Computed values

1. LiNi₂Cu₃ in P4mm, (113)-oriented surface: RPBE (remark: relaxed again to a volume 9% larger than its try's) adsorption energy of O by RPBE -0.021 eV
2. Ag₂MgSiTe₄ in I4̄2m: the study of doping limits (r2SCAN, against HSE06's band edges) n-type doping limit below the conduction-band bottom 0.891 eV, p-type doping limit above the valence-band top 0.05 eV
3. Zn₂GeSiP₄ in I4̄, (102)-oriented surface: r2SCAN+rVV10 surface energy 1.13 J/m2
4. LiNi3Ga4 in R-3m, (01-15) surface, no spin: r2SCAN surface energy 1.10 J/m2
5. Y₃RuO₇ in C222₁: r2SCAN net moment 0.00 μB/atom
6. Ru2Be2Al in I4/mmm: r2SCAN calculated band gap 0.00 eV
7. fcc elemental iron, (331)-oriented surface: r2SCAN work function 4.09 eV; vs experimental value: Fe (γ, Fm-3m): work function = 4.31 eV (thermionic)
8. Zr₄Al₃C₆ in P6₃/mmc, (0001)-oriented surface: r2SCAN surface energy 1.82 J/m2
9. MoRu₃ in P6̄m2, dilute Si impurity: r2SCAN heat of solution of Si -1.12 eV, heat of solution of Si at saturation 0.31 eV, change of volume by one atom of Si -3.0 Å³
10. HgBeTe2 in I-42d: HSE06+D3 calculated band gap 1.89 eV
11. LiPdPb4 in I4/mcm: r2SCAN+rVV10 calculated band gap 0.00 eV
12. Ba₂HgO₂Cl₂ in C2/m: optB86b-vdW density 5.61 g/cm³, energy above competing phases -51 meV/atom